Formula; Space group; Case; Functional; Result
C16H6S6; C2/c; at 1.5 GPa; r2SCAN+D3(BJ)-ATM; calculated smallest valence-to-conduction band gap at the same k-point 1.746 eV
Nb5Ta4Co; P4/mmm; -; DFT-LDA; calculated band gap 0.00 eV
Al7P4Sb3; R3m; -; optB88-vdW; mean atomic volume 25.1 Å³/atom
Li2CuSbS4; Pc; -1% (001) biaxial strain; GGA-PBEsol; "optical transition energy (median) 4.133 eV; E_strain 0.924 meV per atom; mean in-plane normal stress in the tension-positive convention -0.629 GPa"
BaAgAuSiTe3Se; P1; -; WC; hole effective mass (harmonic mean over directions) 0.318 m_0
MgTiPt6; P4/mmm; -; GGA-PBEsol; mean atomic volume 14.8 Å³/atom
BaAg2MnS4; I222; [001], [100] shear strain component = +0.75%; GGA-PBEsol; "mean density of states in a window of roughly ±0.2 eV centred on EF 0.372 states/eV per atom; spin polarisation near the Fermi level 86.34 %; maximum atom-resolved spin moment 2.852 μB; E_strain 0.037 meV per atom; τ 0.072 GPa"
CaIrO3-type Al2O3; Cmcm; at 6 GPa; r²SCAN; electron band mass 0.39 m_0
C6H4Br2O2S; Pc; +2% biaxial (001) strain at constant perpendicular cell length; r2SCAN+D3(BJ)-ATM; "hole effective mass (harmonic mean over directions) 8.092 m_0; E_strain 0.584 meV per atom; mean in-plane normal stress in the tension-positive convention 0.325 GPa"
Sr3MoO6; P21/c; +2% biaxial (100) strain at constant perpendicular cell length; HSE; calculated smallest valence-to-conduction band gap at the same k-point 3.797 eV
NaZn2AlSe4; Ama2; -; PET-OMAD-S (machine-learned potential); E_f -0.73 eV per atom
HfTiS3Se; Cm; [001], [010] shear strain component = +1.8%; r2SCANh; calculated smallest valence-to-conduction band gap at the same k-point 0.948 eV
orthorhombic tridymite (SiO2); C2221; +1.6% biaxial strain in the (010) plane; GGA-PBEsol; "E_strain 0.610 meV per atom; mean in-plane normal stress in the tension-positive convention 0.478 GPa"
Sr3AsClBr2; P4/mmm; +1% biaxial (001) strain at constant perpendicular cell length; TASK; electron band mass 0.45 m_0
In4BAs3Sb2; Cm; +2% (001) biaxial strain; r²SCAN; calculated band gap 0.00 eV
InGa2TeSe2; P3m1; at 0.5 GPa; M06-HF; calculated smallest valence-to-conduction band gap at the same k-point 5.470 eV